r²SCAN gives SrNb2O6 (P21/c) a convex hull distance ΔE_hull of 0.0 meV per atom, an E_coh of 6.65 eV/atom and a theoretical density of 5.14 g/cm³. Experiment gives it a density of 5.11 g/cm³ (monoclinic, 298 K).